Task: estimate the PET-OMat-S (machine-learned potential) result for tetragonal Ta2FeSi2 [P4/mbm] (P = 2 GPa).
Answer: volume 14 Å³/atom

Q: What does GGA-PBEsol give for tetragonal ordered Tl2Se2.5Te0.5 [I4/m] (P = 1 GPa)?
A: The volume is 26 Å³/atom.

Q: What does PET-MAD-S 1.6 (machine-learned potential) give for HfTi3Se8 [C2/m] (-0.75% biaxial strain in the (001) plane)?
A: The volume is 23 Å³/atom.

Q: What does rev-vdW-DF2 give for ScGeSbTe4 [R3m]?
A: The volume is 30 Å³/atom.

Task: estimate the rev-vdW-DF2 result for monoclinic ordered TiSe0.75Te1.25 [Cm].
Answer: volume 25 Å³/atom

Q: What does PET-OMAD-S (machine-learned potential) give for tetragonal Ti8GaC4 [I4/m]?
A: The volume is 13 Å³/atom.

Task: estimate the PET-MAD-S 1.6 (machine-learned potential) result for trigonal SrCu2GeSb2 [P-3m1] (-2% equibiaxial strain in (0001)).
Answer: volume 22 Å³/atom

Task: estimate the GGA-PBEsol result for tetragonal Sr2Pt3CuSn4 [P-4m2].
Answer: volume 23 Å³/atom